First-principles data

Task: estimate the r2SCAN+rVV10 result for KCaI3 (R-3).
Answer: pressure coefficient of the mean refractive index 37.19 10⁻³ per GPa, maximum stress-optic coefficient 17.83 per TPa, maximum acousto-optic figure of merit M2 for longitudinal waves 53.5 10⁻¹⁵ s³/kg and max. Brillouin FOM (n⁷p²/ρv) 309.9 10⁻⁹ m² s/kg